Computed values

compound  symmetry  case  functional  bulk modulus K [GPa]
HfZrTiN  Cm, no. 8  superlattice with a 1 + 1 repeat  SevenNet-0 (machine-learned potential)  121
Mg4Ag6InHg  P2/m  1 + 1 superlattice  MACE-MPA-0 (machine-learned potential)  62
Bi$_{2}$Se$_{2}$ICl  P3m1, no. 156  superlattice with a 1 + 1 repeat  optPBE-vdW  20
VRu$_{2}$Zn  P4/mmm, no. 123  -  PET-MAD-S 1.6 (machine-learned potential)  194